Calculated properties

crystal & case & theory & r(O-Si) at the TS, bond formed [Å] & r(H-F) at the TS, bond formed [Å] & hydrogen-oxygen distance in the transition-state geometry, for the bond that breaks [Å] & fluorine-silicon distance in the transition-state geometry, for the bond that breaks [Å] & ω$_{imag}$ at the TS, lower bound on its absolute value [cm^-1] \\
\hline
Si$_3$N$_4$(0001) (beta phase) with surface concentrations of 6.0 × 10¹⁴ F/cm² and 6.0 × 10¹⁴ NH/cm² & ligand transfer F* + Hhfac → hfac* + HF, which hands hfac to a top Si atom (originally bonded to 3 N and 1 F), simulation cell with a 1.50 nm² cross-section parallel to the surface & r²SCAN+rVV10 & 1.81 & 1.04 & 1.32 & 2.34 & 159 \\